First-principles data

HSE12s run on ZnMoN₂ (space group P6₃/mmc, #194), +0.75% (101̄0) biaxial strain finished: computed band gap = 0.85 eV